Simulation summary

DFT (r2SCAN) predicts that Hf3Au4Al2 (C2/m) has an absorption cross section per particle volume (C_abs/V) for a small sphere immersed in water, 400 to 700 nm of 15 μm²/μm³ and an absorption cross section per particle volume (C_abs/V) for a small sphere immersed in water, 700 to 1350 nm of 5.0 μm²/μm³.